Calculated properties

## Ag4InGa [C2/m], 2 + 2 superlattice
r2SCAN meta-GGA results
In–neighbour distance averaged over the 12 closest atoms: 2.962 Å
Ga–neighbour distance averaged over the 12 closest atoms: 2.925 Å